Relaxed structures from a DFT study of the aqueous equilibrium [Hf(OH)4(H2O)2] + C6H6O3 ⇌ [Hf(C6H5O3)(OH)3(H2O)2] + H2O; ligand, in any protonation state: maltolate

They can include metastable forms and fragments. Learned potentials proposed many of the starting structures.

A dissolved species (6 C, 10 H, 1 Hf and 7 O atoms, singlet), relaxed in B3LYP-D4 in a continuum of water:
24
pbc="F F F"
Hf 0.095 -1.186 -1.917
C 1.181 -0.128 3.019
C 0.11 0.401 2.138
O -0.698 1.313 2.737
C -1.715 1.896 2.104
C -2.019 1.618 0.804
C -1.214 0.675 0.111
O -1.378 0.321 -1.11
C -0.119 0.056 0.823
O 0.594 -0.818 0.131
H 0.744 -0.616 3.906
H 1.792 -0.858 2.475
H 1.829 0.691 3.373
H -2.254 2.599 2.74
H -2.859 2.112 0.316
O -0.608 -0.684 -3.742
O 1.389 0.772 -2.149
O -1.062 -2.808 -1.629
O 1.808 -2.181 -2.341
H -1.124 0.097 -3.978
H 1.76 0.948 -3.029
H -1.044 -3.346 -0.826
H 2.671 -1.757 -2.432
H 2.122 0.885 -1.522

A dissolved species (6 C, 12 H, 1 Hf and 8 O atoms, singlet), relaxed in B3LYP-D4 in a continuum of water:
27
pbc="F F F"
Hf 0.164 -1.927 0.569
C -0.947 2.295 -2.304
C -0.67 2.174 -0.85
O -0.707 3.356 -0.181
C -0.479 3.445 1.129
C -0.191 2.352 1.893
C -0.136 1.082 1.258
O 0.126 -0.025 1.845
C -0.391 1.011 -0.16
O -0.329 -0.192 -0.691
H -0.211 2.962 -2.784
H -0.897 1.308 -2.78
H -1.948 2.725 -2.474
H -0.551 4.469 1.496
H -0.008 2.46 2.963
O -0.211 -2.527 -1.701
O -1.79 -2.4 0.838
O 1.074 -3.749 0.14
O 0.665 -2.519 2.478
O 2.298 -1.105 0.094
H -0.141 -1.773 -2.31
H 0.398 -3.211 -2.021
H -2.446 -2.175 0.163
H 1.462 -4.171 0.919
H 0.53 -1.85 3.162
H 2.389 -0.285 -0.417
H 2.946 -1.729 -0.272

A dissolved species (6 C, 8 H, 1 Hf and 6 O atoms, singlet), relaxed in B3LYP-D4 in a continuum of water:
21
pbc="F F F"
Hf -2.082 -1.407 0.034
C 2.632 0.004 1.586
C 1.757 0.578 0.533
O 2.295 1.637 -0.12
C 1.657 2.282 -1.097
C 0.409 1.921 -1.515
C -0.215 0.819 -0.876
O -1.381 0.356 -1.154
C 0.499 0.142 0.179
O -0.143 -0.879 0.733
H 2.133 -0.843 2.071
H 2.867 0.767 2.346
H 3.584 -0.339 1.15
H 2.243 3.106 -1.504
H -0.084 2.469 -2.318
O -2.334 -2.461 -1.651
O -2.162 -2.883 1.368
O -3.727 -0.39 0.558
H -2.332 -2.069 -2.536
H -1.612 -3.247 2.072
H -4.004 0.438 0.141

A dissolved species (6 C, 12 H, 1 Hf and 8 O atoms, singlet), relaxed in B3LYP-D4 in a continuum of water:
27
pbc="F F F"
Hf -0.069 2.292 1.348
C -0.029 -2.45 -2.918
C 0.292 -2.232 -1.483
O 0.635 -3.345 -0.805
C 0.953 -3.305 0.491
C 0.933 -2.144 1.196
C 0.556 -0.921 0.557
O 0.502 0.173 1.209
C 0.24 -1.007 -0.849
O -0.151 0.064 -1.56
H -1.102 -2.274 -3.104
H 0.222 -3.477 -3.213
H 0.531 -1.738 -3.545
H 1.216 -4.285 0.889
H 1.19 -2.143 2.256
O -1.993 1.528 0.169
O 1.601 2.839 2.338
O -1.163 1.744 2.985
O 0.728 2.216 -0.617
O -0.842 4.146 1.129
H 0.259 0.957 -1.205
H -1.763 0.907 -0.549
H -2.652 1.073 0.717
H 2.387 3.195 1.902
H -1.422 0.848 3.235
H 0.574 2.977 -1.195
H -1.636 4.363 0.622

A dissolved species with 12 outer waters (6 C, 34 H, 1 Hf and 19 O atoms, singlet), relaxed in B3LYP-D4 in a continuum of water:
60
pbc="F F F"
Hf -1.111 -0.023 -1.388
C -0.222 -1.245 3.552
C -1.221 -0.319 2.962
O -2.048 0.263 3.865
C -3 1.125 3.512
C -3.218 1.478 2.212
C -2.387 0.911 1.21
O -2.482 1.147 -0.047
C -1.359 -0.013 1.626
O -0.609 -0.516 0.657
H -0.672 -1.818 4.376
H 0.151 -1.935 2.785
H 0.637 -0.682 3.956
H -3.568 1.494 4.366
H -4.014 2.179 1.958
O -1.784 0.994 -3.02
O 0.229 1.777 -0.996
O -2.423 -1.559 -1.527
O 0.472 -1.068 -2.103
H -2.39 1.747 -3.018
H 0.899 2.007 -1.692
H -2.337 -2.304 -0.894
H 1.392 -0.74 -2.025
H 0.682 1.92 -0.127
O 0.096 2.76 3.548
H 0.685 3.169 4.199
H 0.68 2.52 2.79
O 0.223 1.496 -4.786
H -0.536 1.287 -4.178
H 0.415 0.665 -5.246
O 0.686 -3.465 -0.902
H 0.784 -4.146 -1.585
H 0.599 -2.6 -1.397
O 3.023 -3.028 0.562
H 2.213 -3.267 0.054
H 3.688 -2.817 -0.132
O -1.675 4.628 2.533
H -1.064 3.946 2.901
H -2.474 4.135 2.297
O 2.104 -0.473 0.997
H 1.13 -0.584 0.887
H 2.481 -1.386 0.967
O -4.576 -1.686 -3.144
H -4.236 -1.948 -4.012
H -3.773 -1.654 -2.558
O 3.054 -0.04 -1.585
H 2.729 0 -0.655
H 2.863 0.825 -2.003
O 1.607 2.149 1.333
H 2.017 1.252 1.351
H 2.339 2.771 1.198
O -1.785 -3.62 0.334
H -1.696 -3.127 1.163
H -0.876 -3.617 -0.053
O 2.056 2.193 -2.935
H 2.384 3.089 -3.108
H 1.463 1.958 -3.7
O 4.786 -2.156 -1.447
H 4.241 -1.356 -1.631
H 4.731 -2.69 -2.254

A dissolved species with 12 outer waters (6 C, 34 H, 1 Hf and 19 O atoms, singlet), relaxed in B3LYP-D4 in a continuum of water:
60
pbc="F F F"
Hf -0.244 0.219 -0.856
C 1.396 2.201 3.624
C 0.132 2.431 2.879
O -0.717 3.302 3.476
C -1.898 3.627 2.951
C -2.333 3.115 1.763
C -1.493 2.197 1.079
O -1.769 1.642 -0.044
C -0.233 1.848 1.685
O 0.498 0.959 1.025
H 1.221 1.53 4.482
H 2.141 1.735 2.968
H 1.789 3.153 4.01
H -2.449 4.336 3.569
H -3.302 3.406 1.359
O -1.227 0.359 -2.661
O 0.821 2.123 -1.56
O -1.167 -1.396 -0.059
O 1.456 -0.786 -1.367
H -1.693 -0.424 -2.992
H 0.856 2.167 -2.545
H -0.652 -2.074 0.432
H 2.021 -0.433 -2.09
H 1.766 2.155 -1.251
O 1.504 -1.085 2.54
H 1.219 -1.896 2.065
H 1.144 -0.345 1.995
O -1.508 -3.218 -2.181
H -2.075 -3.954 -1.86
H -1.516 -2.552 -1.456
O 0.533 -3.286 1.124
H 0.219 -4.113 1.517
H 0.853 -3.511 0.211
O 3.414 1.929 -0.839
H 3.954 2.643 -0.471
H 3.524 1.152 -0.236
O 0.655 1.552 -4.242
H -0.118 1.059 -3.866
H 0.302 2.138 -4.927
O 1.215 -3.494 -1.498
H 0.292 -3.557 -1.833
H 1.38 -2.516 -1.499
O 3.495 -0.512 0.44
H 3.09 -0.655 1.316
H 2.751 -0.715 -0.183
O -3.103 -5.359 -1.325
H -2.641 -5.918 -0.679
H -3.897 -5.057 -0.856
O -0.86 -0.817 4.142
H -1.536 -0.79 3.429
H -0.011 -0.928 3.665
O -2.689 2.64 -3.145
H -2.177 1.811 -2.98
H -2.731 2.712 -4.11
O -2.769 -0.745 2.078
H -2.242 -0.964 1.268
H -3.392 -1.48 2.175
O 3.1 0.462 -3.301
H 2.347 0.892 -3.756
H 3.355 1.089 -2.596

A dissolved species with 12 outer waters (6 C, 36 H, 1 Hf and 20 O atoms, singlet), relaxed in B3LYP-D4 in a continuum of water:
63
pbc="F F F"
Hf 1.064 -0.427 0.461
C -1.333 3.955 -1.195
C 0.101 3.647 -0.961
O 0.931 4.665 -1.306
C 2.256 4.586 -1.193
C 2.879 3.468 -0.725
C 2.072 2.361 -0.352
O 2.519 1.24 0.075
C 0.642 2.482 -0.461
O -0.046 1.411 -0.082
H -1.959 3.097 -0.936
H -1.494 4.215 -2.254
H -1.642 4.82 -0.586
H 2.758 5.498 -1.517
H 3.966 3.427 -0.652
O 2.954 -1.153 1.088
O 0.921 -2.704 0.685
O 1.189 -0.846 -1.553
O -0.934 -0.945 0.86
O 1.023 0.374 2.579
H 3.643 -0.485 0.964
H 0.126 -3.142 0.316
H 1.722 -3.222 0.412
H 1.146 -0.1 -2.187
H -1.582 -0.256 0.662
H 0.158 0.547 3.057
H 1.614 -0.122 3.198
O -1.021 -1.976 -2.633
H -0.843 -2.213 -3.555
H -0.155 -1.658 -2.26
O -1.893 0.653 -2.048
H -1.255 0.878 -1.334
H -1.704 -0.284 -2.27
O -1.743 -3.212 -0.255
H -1.534 -2.333 0.167
H -1.609 -3.017 -1.206
O -2.247 2.116 1.59
H -2.93 1.589 1.111
H -1.441 1.964 1.051
O 3.389 -3.578 -0.006
H 3.458 -2.675 0.401
H 3.283 -3.388 -0.967
O -1.305 0.824 3.798
H -1.696 -0.075 3.736
H -1.733 1.32 3.052
O 2.885 -1.235 3.765
H 2.51 -2.068 4.088
H 3.001 -1.361 2.782
O -4.151 -2.08 0.98
H -3.549 -2.594 0.406
H -3.633 -1.994 1.811
O -3.906 0.55 -0.017
H -3.296 0.515 -0.785
H -3.992 -0.379 0.299
O 2.801 -2.736 -2.595
H 2.226 -3.355 -3.068
H 2.188 -2.036 -2.238
O -2.237 -1.716 3.051
H -1.646 -1.521 2.27
H -1.88 -2.519 3.46
O 0.632 1.216 -3.461
H -0.301 1.165 -3.171
H 0.634 0.82 -4.345

A dissolved species with 12 outer waters (6 C, 36 H, 1 Hf and 20 O atoms, singlet), relaxed in B3LYP-D4 in a continuum of water:
63
pbc="F F F"
Hf 1.217 -0.273 -0.358
C -0.809 4.506 -0.863
C 0.533 3.993 -1.234
O 1.361 4.933 -1.758
C 2.609 4.66 -2.138
C 3.153 3.415 -2.015
C 2.343 2.382 -1.47
O 2.713 1.174 -1.271
C 0.99 2.7 -1.098
O 0.278 1.684 -0.636
H -1.409 4.713 -1.764
H -0.713 5.446 -0.297
H -1.341 3.766 -0.253
H 3.123 5.533 -2.539
H 4.18 3.228 -2.327
O 3.108 -1.11 -0.055
O 0.993 -2.526 0.142
O 0.689 -0.833 -2.255
O -0.67 -0.494 0.554
O 1.764 0.713 1.669
H 3.825 -0.475 -0.191
H 0.148 -2.974 0.403
H 1.675 -2.866 0.766
H 1.252 -1.456 -2.737
H -1.19 0.324 0.641
H 1.139 1.406 1.933
H 1.768 0.048 2.427
O -2.614 -1.996 -0.464
H -1.86 -1.441 -0.104
H -2.561 -1.834 -1.43
O 1.694 -1.148 3.554
H 0.752 -1.426 3.45
H 2.218 -1.849 3.099
O -3.454 -1.053 3.709
H -3.874 -1 2.816
H -3.919 -1.772 4.163
O -2.896 1.563 0.711
H -2.781 1.58 -0.262
H -3.506 0.812 0.875
O -1.156 2.987 -4.223
H -1.527 2.509 -3.443
H -1.857 3.598 -4.492
O -1.875 -1.053 -2.972
H -1.959 -1.256 -3.914
H -0.894 -1.023 -2.777
O -0.903 -1.808 2.875
H -0.827 -1.276 2.032
H -1.767 -1.542 3.265
O -2.068 1.556 -2.02
H -1.209 1.56 -1.531
H -2.124 0.648 -2.396
O -4.399 -0.777 1.139
H -3.862 -1.29 0.477
H -5.326 -0.881 0.881
O 3.082 -2.861 1.908
H 3.33 -2.193 1.209
H 3.784 -3.549 1.926
O 5.015 -4.862 2.045
H 4.981 -5.463 1.284
H 5.92 -4.511 2.033
O -1.225 -3.87 1.035
H -1.205 -3.288 1.83
H -1.855 -3.413 0.435
